Computed values

## Al3BN2P2 in P-4m2
OFR2 results
atomic volume: 13 Å^3/atom

## SnNaKF6 in P312
r2SCAN meta-GGA results
remark: doubtful: two programs disagree under PBEsol
c-axis length: 5.416 Å

## GaAl3N4 in C2/m, at 12 GPa
DFT (PBEsol) results
frequency of the lowest Γ-point optical mode (negative values denote imaginary frequencies): 210.1 cm⁻¹
Tr(κL)/3 at 300 K: 36.47 W m⁻¹ K⁻¹
average lattice thermal conductivity of the isotopically pure crystal at 300 K: 36.82 W m⁻¹ K⁻¹

## In2NbTi in P4/mmm
r2SCAN meta-GGA results
atomic volume: 19 Å^3/atom

## InSiTe3 in P-31m
vdW-DF2 results
remark: without LO-TO splitting
highest phonon wavenumber at q = 0 (without LO–TO splitting): 427 cm⁻¹

## Hf2CN4 in P-3m1, -1% [0001] uniaxial strain
HSE06 hybrid DFT results
theoretical lowest direct bandgap: 3.766 eV
energy relative to the unstrained structure: 1.194 meV/atom
stress along the uniaxial loading direction (positive for tension): -2.937 GPa

## LuBiO2S in P3m1
r2SCAN meta-GGA results
me*: 0.55 mₑ

## BaPdAgZn in R3m
WC results
ΔHf: -0.4 eV/atom

## SnPbNa2Cl6 in R3
DFT (PBEsol) results
bulk modulus K: 20 GPa

## ZnTi2Mo in P4/mmm
DFT (PBEsol) results
ρ0λ within the basal plane: 8.131 10⁻¹⁶ Ω m²
ρλ product along [001]: 11.11 10⁻¹⁶ Ω m²
Poisson's ratio (Voigt–Reuss–Hill average): 0.358
isotropic aggregate VP: 5.404 km/s
polycrystalline transverse sound velocity: 2.539 km/s
Debye temperature from elastic constants: 343.1 K

## GaRbH4 in F-43m, with the lattice vectors of CsGaH4
r2SCAN meta-GGA results
theoretical E_gap: 5.4 eV

## Mg2AlIn3O8 in R-3m
r2SCAN meta-GGA results
frequency of the lowest Γ-point optical mode (negative values denote imaginary frequencies): 88.99 cm⁻¹
average electronic part of the relative permittivity: 3.504
n∞ (orientational average): 1.872
extraordinary minus ordinary refractive index: -0.013

## cubic CdO2 in Pa-3, -1.2% biaxial strain in the (110) plane
HSE06 hybrid DFT results
theoretical E_gap: 3.1 eV

## MnGa2Se4 (manganese selenogallate) in I-42m
PET-OMat-S (machine-learned potential) results
ΔHf: -0.6 eV/atom

## Ruddlesden-Popper dibarium stannate
DFT (PBEsol) results
Tr(κL)/3 at 300 K: 4.435 W m⁻¹ K⁻¹
lattice contribution to the thermal conductivity normal to the c axis at 300 K: 4.765 W m⁻¹ K⁻¹
c-axis component of the lattice thermal conductivity tensor at 300 K: 3.775 W m⁻¹ K⁻¹
average lattice thermal conductivity of the isotopically pure crystal at 300 K: 4.453 W m⁻¹ K⁻¹

## ZrCu2Se3 in C2/m
SG4 results
atomic volume: 20 Å^3/atom